We ran ωB97M-V/SMD//B3LYP-D4 on the aqueous cleavage of the In-As bond of In(OH)2(H2O)-AsH2 (a cluster model of InAs) by HCl (3 further explicit waters, etchant at 1 mol/L, its parts already together, a path on which the metal first binds the new group) (remark: this method missed its lab check; includes the metal's uptake of water; the metal may hold too few waters) and found that its first transition-state electronic energy relative to the reactant asymptote (In–Cl formation, In–O scission) is -104.7 kJ/mol and its ΔE(TS3, In–As cleavage) relative to isolated reactants is -80.1 kJ/mol.

When oxidation of the Si-H bond of Si(OSiH$_3$)$_2$(SiH$_3$)-H by ClO⁻ in aqueous solution, Si(OSiH$_3$)$_2$(SiH$_3$)-H modelling native SiOx on Si (1 M etchant, +3 explicit H2O, multi-step oxidation) is calculated with ωB97M-V/SMD//B3LYP-D4 (remark: this method missed its lab check; no saddle was found, so a constrained structure stands in for it), the electronic energy of TS1 (Si–O bond formation) relative to the isolated reactants is -35.8 kJ/mol.

When the aqueous cleavage of the Ge-Ge bond of Ge(GeH3)3-GeH3 (a cluster model of germanium) by F⁻ with NH4⁺ (3 further explicit waters, etchant at 1 mol/L, its parts already together, direct path with no adduct) is calculated with ωB97M-V/SMD//B3LYP-D4 (remark: this method missed its lab check; no saddle was found, so a constrained structure stands in for it), the electronic energy of the first transition state relative to the separated reactants (Ge-F forms and Ge-Ge breaks) is 98.4 kJ/mol.

When the aqueous cleavage of the Ge-Ge bond of GeH(GeH3)2-GeH3 (a cluster model of germanium) by water (helped by H3PO4) (3 further explicit waters, etchant at 1 mol/L, direct path with no adduct) is calculated with ωB97M-V/SMD//B3LYP-D4 (remark: this method missed its lab check; no saddle was found, so a constrained structure stands in for it), the electronic energy of the first transition state relative to the separated reactants (Ge-O forms and Ge-Ge breaks) is 134.8 kJ/mol.

We ran ωB97M-V/SMD//B3LYP-D4 on the cleavage of the Ge–Si bond by aqueous HF$_2$⁻ in the Ge(SiH$_3$)(OH)F-SiH$_3$ cluster model of SiGe (3 additional explicit H₂O, etchant at 1 mol L⁻¹, associative reaction path) (remark: this method missed its lab check; no saddle was found, so a constrained structure stands in for it) and found that its electronic energy of the first transition structure (Ge–F formation accompanied by 2 H transfers) measured from the reactants at infinite separation is -27.7 kJ/mol.

We ran ωB97M-V/SMD//B3LYP-D4 on SiF$_3$-SiF$_3$ + F⁻ in water, Si-Si bond cleavage (cluster model of silicon) (3 additional explicit H₂O, etchant at 1 mol L⁻¹, associative reaction path) (remark: this method missed its lab check; no saddle was found, so a constrained structure stands in for it) and found that its E$_{elec}$ rel. to isolated reactants (TS1, Si-O formation/H transfer) is -51.7 kJ/mol.

When aqueous H$_3$PO$_4$ etching of the Hf–O bond of Hf(OH)$_3$-OTi(OH)$_3$ (cluster model of doped/mixed HfO$_2$) (3 additional explicit water molecules, 1 M etchant, pathway in which the metal first binds the incoming group) is calculated with ωB97M-V/SMD//B3LYP-D4 (remark: this method missed its lab check; includes the metal's uptake of water; the metal may hold too few waters; forms with a further bridge, which can be much lower, were left out), the electronic energy of TS1 (Hf–O bond formation) relative to the isolated reactants is -149.5 kJ/mol, the electronic energy ΔE of the second TS (transfer of H) measured from the separated reactants is -149.6 kJ/mol, the electronic energy change from separated reactants to the second intermediate, in which the metal has gained a ligand other than water and the bond is still intact is -194.8 kJ/mol and the ΔE(TS3, Hf–O cleavage) relative to isolated reactants is -142.3 kJ/mol.

We ran ωB97M-V/SMD//B3LYP-D4 on H$_2$O$_2$ cleavage of the In-N bond in In(OH)$_2$(H$_2$O)-NHIn(OH)$_2$(H$_2$O), a cluster model of InN, in aqueous solution, with the O-O bond of H$_2$O$_2$ left intact (3 additional explicit water molecules, 1 M etchant, pathway in which the metal first binds the incoming group) (remark: this method missed its lab check; includes the metal's uptake of water; the metal may hold too few waters; forms with a further bridge, which can be much lower, were left out) and found that its E$_{elec}$ rel. to isolated reactants (TS1, In-O formation/H transfer) is -77.2 kJ/mol, its ΔE(TS2, In–N cleavage) relative to separated reactants is -50.5 kJ/mol and its electronic energy ΔE of the product complex referenced to the free reactants is -113.6 kJ/mol.